CaCdSeS (P3m1) by derived from AMSET without the carriers' screening of phonons (r²SCAN's bands fitted to HSE06's, with spin-orbit coupling), and from the phonons' Boltzmann equation (r²SCAN+rVV10) => maximum p-type thermoelectric figure of merit at 900 K (κ$_{L}$ scaled from 300 K) 0.416